crystal; space group; theory; remark; enthalpy of mixing ΔH_mix from the Fm-3m end members SrF2 and SrCl2 [meV atom⁻¹]
ClF3Sr2; Pn-3m; LDA; doubtful: the cell and its end members may not have kept one structure; 219.5